Simulation summary

Calculations on MgSnN2 (Cmmm) (wavelength: 470, thickness: 500, diameter: 20, bias: 1.2, gap: HSE06, bands: semilocal) with HSE06, with r²SCAN's spin-orbit correction yield a calculated band gap energy Eg of the photodiode material of 1.99 eV.

Calculations on a (211) slab of ordered Sn0.25Ge0.25Si0.5 (I-42d) with r2SCAN (remark: may be polar) yield a surface energy per unit area of 1.1 J m⁻².

With PBEsol with the coupling to phonons, we obtain for Ti4N3 (Cmmm) an electronic specific heat coefficient γ of 12.52 mJ/(mol K²).

With r²SCAN+D4, we obtain for Ti (R-3m) an incompressibility of 117 GPa. In experiments on Ti (α (hcp), P63/mmc), the bulk modulus is 105.1 GPa.

With r2SCAN, we obtain for WOsB4 (P-6m2) a formation energy per atom of -0.3 eV/atom.

Calculations on LaAgSe2 (P-421m) with Boltzmann equation in r²SCAN+rVV10 yield a ratio of coherence conductivity κc to total lattice thermal conductivity κL at 300 K (BTE with the r2SCAN functional) of 18.92 %, a κph anisotropy ratio (max/min, 300 K, r2SCAN-BTE) of 1.07, a worst-direction phonon thermal conductivity kph at 300 K (Boltzmann transport, r2SCAN) of 0.94 W/m-K, an average phonon linewidth-to-frequency ratio at 300 K from the Boltzmann transport equation with r2SCAN of 6.59 % and an average lattice thermal conductivity at 300 K from the Boltzmann transport equation with r2SCAN of 0.96 W/m-K.

Calculations on a (100) slab of HgTe3 (Im-3m) with r²SCAN+rVV10 yield a surface energy per unit area of 0.4 J m⁻².

Calculations on LiFeTi2O6 (R3) with r²SCAN+U yield a formation energy per atom of -2.8 eV/atom.

With r2SCAN, we obtain for Pt2BiS (P4/nmm) an average volume per atom of 20 A^3/atom.

Calculations on LiBa2AgB2S6 (P2_1/c) (temperature: 300) with Boltzmann equation in r²SCAN yield an average lattice thermal conductivity at 300 K from the Boltzmann transport equation with r2SCAN of 0.35 W/m-K, a worst-direction phonon thermal conductivity kph at 300 K (Boltzmann transport, r2SCAN) of 0.28 W/m-K, a κph anisotropy ratio (max/min, 300 K, r2SCAN-BTE) of 1.37, a mean fractional phonon linewidth ⟨Γ/ω⟩ at T = 300 K from r²SCAN of 7.6 % and a r2SCAN coherence fraction κC/(κP + κC) at 300 K of 58 %.

Calculations on Zn2W3O8 (P6_3mc) with HSE06 yield a calculated bandgap energy of 3.0 eV.

With G0W0@PBEsol, we obtain for FeCo6Ni3 (P4/mmm) (start: PBEsol) an electron lifetime at 2 eV (G0W0 on PBEsol) of 2.9 fs, an electron inelastic mean free path at 2 eV (G0W0 on top of PBEsol) of 1.9 nm, a PBEsol+G0W0 quasiparticle lifetime of holes 2 eV below the Fermi level of 2.0 fs, a PBEsol+G₀W₀ inelastic mean free path (IMFP) of 2 eV holes of 0.4 nm, an electron inelastic mean free path at 5 eV (G0W0 on top of PBEsol) of 1.4 nm and a ratio of majority-spin to minority-spin electron inelastic mean free paths at 2 eV (G0W0 on PBEsol) of 12.2.